We ran ωB97X-D3(BJ) on the product complex of the gas-phase ligand exchange Hf(N(CH3)2)4 + Al(CH3)3 → Hf(N(CH3)2)3(CH3) + Al(N(CH3)2)(CH3)2 (calculated as a singlet) and found that its entropy change from the isolated reactants at 298 K and 1 bar is -238.1 J/(mol K), its N–Al bond length (additional bond between the reactants) is 1.94 Å, its N-Al Mayer bond order (extra bond between the reactants) is 0.56 and its Hirshfeld group charge Q of the atoms originating from the first reactant is 0.26 e. We ran ωB97X-D3(BJ) on the pre-reaction complex of the gas-phase protolysis Nb(CH3)3Cl2 + HCOOH → Nb(HCOO)(CH3)3Cl + HCl (calculated as a singlet) and found that its entropy change from the isolated reactants at 298 K and 1 bar is -161.9 J/(mol K) and its Hirshfeld group charge Q of the atoms originating from the first reactant is -0.09 e. When the gas-phase H + VCl4 abstraction product complex before dissociation into VCl3 and HCl (on the triplet surface) is calculated with ωB97X-D3(BJ), the entropy change from the isolated reactants at 298 K and 1 bar is -65.7 J/(mol K). We ran ωB97X-D3(BJ) on the reactant complex of the gas-phase ligand exchange Ru(acac)2(CO)2 + Al(CH3)2Cl → Ru(acac)Cl(CO)2 + Al(acac)(CH3)2 (singlet; acac: acetylacetonate) and found that its entropy change from the isolated reactants at 298 K and 1 bar is -210.1 J/(mol K) and its Hirshfeld group charge Q of the atoms originating from the first reactant is 0.35 e. When the product complex of the gas-phase silylation Ni(tmeda)Cl2 + SiH4 → Ni(tmeda)(SiH3)Cl + HCl (triplet; tmeda: tetramethylethylenediamine) is calculated with ωB97X-D3(BJ), the entropy change from the isolated reactants at 298 K and 1 bar is -125.3 J/(mol K), the Hirshfeld group charge Q of the atoms originating from the first reactant is 0.16 e and the α minus β electron population on the first reactant's atoms is 1.85. When the reactant complex of the gas-phase insertion WH2Cp2 + SiHCl → WH(SiH2Cl)Cp2 (singlet) is calculated with ωB97X-D3(BJ), the entropy change from the isolated reactants at 298 K and 1 bar is -165.3 J/(mol K) and the Hirshfeld group charge Q of the atoms originating from the first reactant is 0.38 e. We ran ωB97X-D3(BJ) on the reactant complex of the gas-phase protolysis RhCl(CO)2 + PH3 → Rh(PH2)(CO)2 + HCl (singlet) and found that its entropy change from the isolated reactants at 298 K and 1 bar is -154.5 J/(mol K) and its Hirshfeld group charge Q of the atoms originating from the first reactant is -0.23 e. When the reactant complex of the gas-phase ligand exchange TiCpCl3 + Al(CH3)3 → Ti(CH3)Cl3 + Al(CH3)2Cp (singlet) is calculated with ωB97X-D3(BJ), the entropy change from the isolated reactants at 298 K and 1 bar is -187.5 J/(mol K), the Cl–Al bond length (additional bond between the reactants) is 2.56 Å, the Cl-Al Mayer bond order (extra bond between the reactants) is 0.30 and the Hirshfeld group charge Q of the atoms originating from the first reactant is 0.25 e.